compound; space group; system; theory; remark; result
BN; F-43m; Br migration by the interstitial mechanism, path: the lowest for long-range travel, charge -1; r2SCAN meta-GGA; "a rival form or path lies close; not checked against measurements"; "lowest principal component of the activation elastic dipole tensor, transition state minus the orientation average of the ground state (positive if the crystal expands) -16.9 eV; ΔP2 (ΔP1 ≤ ΔP2 ≤ ΔP3), principal values of the saddle-point elastic dipole minus the orientation-averaged ground-state dipole, positive = expansive -10.0 eV; maximum eigenvalue of the elastic dipole difference P_saddle − ⟨Pgs⟩, with ⟨ ⟩ the average over orientations (positive = expansive) 9.3 eV"
vacancy–substitutional complex V_Te–Co_Mo in a freestanding 2H-MoTe2 sheet; -; -; rev-vdW-DF2; not checked against measurements; complex binding energy (neutral pair from neutral constituents, positive if bound) 1.22 eV
tetragonal hafnium(IV) silicate; I4_1/amd; (Si_Hf + F_O) complex, charge state +1; r2SCAN meta-GGA; -; "Bader charge on a single Hf atom at 2.9 Å from the defect centre 2.75 e; Bader charge on a single Si atom at 3.0 Å from the defect centre 3.20 e; Bader charge on a single Si atom at 3.2 Å from the defect centre 3.18 e; average Bader charge of 2 O atoms 3.3 Å from the defect center -1.48 e; Bader charge on a single O atom at 3.7 Å from the defect centre -1.49 e; average Bader charge of 2 O atoms 3.8 Å from the defect center -1.48 e"
freestanding (100)-oriented tetragonal Hf0.5Zr0.5O2 (P42/nmc) thin film with a thickness of 8 cation layers; -; indexing basis (a, b, c) = (3.6, 3.6, 5.2) Å, interleaved Hf and Zr planes, ε∥ = -3% (biaxial), both faces bare; LDA on r²SCAN+rVV10 geometries; "not checked against measurements; the film left that phase as it relaxed, and what it became depends on the search"; absolute vacuum-level difference between the two surfaces 0.00 eV
free-standing ZrO2 slab (parent phase: polar orthorhombic Pca21, orientation: (111), cation layers: 6); -; P along c, 1 × (+OH⁻ positive face, +H⁺ negative face), 2 La-for-Zr substitution and 1 V_O per 46 Å² surface cell, dopants in the first cation layer at the P-head face; r²SCAN+rVV10; not checked against measurements; "site-averaged lanthanum effective coordination number 6.1; average bond length around lanthanum 2.409 Å; avg. La partial charge (Bader) 2.15 e; min. La–La pair distance 3.64 Å; distance from the O vacancy to the nearest La atom 1.58 Å; average change in bond vectors far from the dopants 0.01 Å"
a free-standing (100) film of 3 cation layers cut from α-PbO2-type (Pbcn) SnO2; -; indexed on a 4.7 × 5.7 × 5.2 Å cell, bare; one-shot HSE06 on r²SCAN+rVV10 orbitals and geometries; not checked against measurements; "surface energy (mean of both faces) 1.8 J/m²; E − E_bulk(rutile, P42/mnm) 1166.3 meV per cation; E_bulk(parent crystal) − E_bulk(rutile, P42/mnm) 59.5 meV per cation"
gallium monoarsenide; -; Os_Ga center, net magnetization 0 μB (q = +1), 1 μB (q = 0); DD-r²SCAN; -; "configuration coordinate displacement ΔQ for the +1/0 transition 2.41 amu^½ Å; maximum atomic displacement between charge states +1 and 0 0.12 Å"
unpassivated NiO(100) surface; -; etch step CH3F(g) → CH3 (on 1 Ni) + F (on 1 Ni) (CH3F breaking its C-F bond), surface unit cell of 1.38 nm²; RPBE//r²SCAN+rVV10; "not checked against measurements; no Hubbard U"; "forward activation barrier starting from the adsorbed reactant 1.70 eV; ΔETS (relative to the separated reactants) 1.85 eV; barrier height for the reverse reaction 1.32 eV; highest overall barrier between any state and a later state on the energy profile 1.85 eV"
monoclinic zirconium oxide; -; C_O center, at the O site with 3 Zr neighbors (average distance 2.09 Å), spin moment 0 μB in the +6 charge state and 1 μB in the +5 charge state; DD-r²SCAN; "it has rearranged away from the named sites; one charge is never the lowest (negative U); an unsure charge correction; such values missed their lab check"; "vertical transition energy for radiative electron capture, initial charge state +6 1.11 eV; vertical excitation energy from the defect level to the CBM, initial charge state +5 4.92 eV"
Al2O3 on cation-terminated In0.5Ga0.5As(001); -; "In atom (bonded to 2 O at 2.14 to 2.21 Å and 2 As at 2.57 to 2.61 Å; 3.1 Å from the defect's centre; 0.6 Å into the In0.5Ga0.5As from the interface) at an O vacancy (charge 0; at the interface) in a stack"; PBEsol ΔSCF on HSE06 geometries; "atoms' shifts narrowly missed their lab check; one small model of the interface; the alloy is an ordered stand-in; includes a wider rearrangement of the stack; its carriers may lie in a trap of the stack's own; atoms move off their sites"; "ΔBE(In 3d) vs. the interior average of defect-free In0.5Ga0.5As 0.43 eV; initial-state contribution to the In 3d core-level shift relative to the mean line position inside defect-free In0.5Ga0.5As 0.08 eV; total In 3d BE shift minus its initial-state part (ref. mean line inside defect-free In0.5Ga0.5As) 0.35 eV"
amorphous indium-zinc oxide (1:2 In:Zn); -; "Zn atom (bonded to 3 O and 1 H; to 4 O without the defect; 1.71 Å from the defect) at an O vacancy holding one H (charge +1; as H on metal; the missing O was bonded to 1 In and 3 Zn; nearest metals Zn at 1.7 Å, Zn at 2.0 Å, Zn at 2.3 Å, In at 2.8 Å and In at 3.1 Å)"; r2SCAN meta-GGA; "not checked against measurements; a learned potential made the glass; includes a lasting rearrangement of the glass; without the cell's charged background, about 0.2 eV higher per unit of positive charge; with the core hole its sign may differ"; "initial-state chemical shift of the Zn 1s binding energy from its mean in the defect-free film 0.54 eV; initial-state Zn 1s core-level shift (CLS) from the same atom's binding energy in the pristine structure 0.72 eV"
Ge interstitial near the interface between HfO2/SiO2 and Si0.75Ge0.25(001) strained to Si; -; 7.0 Å into the Si0.75Ge0.25 from interface 4, the lower (001) face of Si0.75Ge0.25 against SiO2, bonded to 2 Ge + 4 Si at charge +2, bonded to 3 Si at charge -2; HSE06 hybrid DFT; "one site in one model; this method missed its lab check"; isotropic part of the 29Si hyperfine tensor at the atom with the largest spin, charge state +1 -74.2 MHz